With PBEsol, we obtain for MgZrIr₂ [No. 225] a resistivity ρ at 300 K of 7 uOhm cm.